First-principles data

Task: estimate the RPBE//r²SCAN+rVV10 result for the reaction GeH3* + H* → GeH2* + H2(g) (elimination from an adsorbed fragment; the group's H leaves with the other site's H, and its Ge atom bonds to that site) at the two atoms of one dimer (Si-GeH3 and Si-H) on otherwise H-covered Si(001)-2×1 (2.36 nm² cell) (remark: not checked against measurements; a lower path may exist; the saddle may be that of another motion).
Answer: forward activation energy 2.45 eV and Ea,rev (from adsorbed products) 1.27 eV

Task: estimate the rev-vdW-DF2//r²SCAN+rVV10 result for the reaction EtOH → OEt* + H* (by O-H scission, opening one of the surface's Si-O bonds; EtOH = ethanol) on methylated a-SiO2 (SiOCH model) with 2.8 Si-CH3 and 1.4 OH per nm² (1.45 nm² cell) (remark: r2SCAN+rVV10 missed its lab check on barriers; one patch of a glass that a learned potential made; the slab may have a lower form).
Answer: activation energy from the adsorbed state 0.96 eV and transition-state energy relative to the separated reactants 0.23 eV